## H diffusion into the Al-terminated NiAl(100) surface, H areal density 1.5 nm⁻², initial state: most stable surface site, final state: most stable subsurface site no deeper than 2.15 Å
rev-vdW-DF2 results
remark: not checked against measurements
overall electronic energy barrier (w/o ZPVE): 1.37 eV
ZPE(TS) − ZPE(IS): -0.01 eV
ν0(300 °C): 6e+12 s⁻¹

## HfB₂ in #191, Ta diffusing interstitially
optB86b-vdW on r²SCAN geometries results
remark: not checked against measurements; may not be converged with the cell's size; a lower path may be missing
formation energy of the highest transition state for Ta migration, referenced to bulk Ta: 15.98 eV